Calculated properties

crystal; symmetry; system; method; result
(100)-oriented Hf2Si surface; I4/mcm; slab thickness = 9.8 Å; GGA-PBEsol; density of states within about 0.2 eV of the Fermi level 0.703 states/eV per atom
Nb5Si3; P6_3/mcm; Pt replacing Si (Pt_Si), x_Pt = 16.7%; r²SCAN; density of states within about 0.4 eV of the Fermi level 0.617 states/eV per atom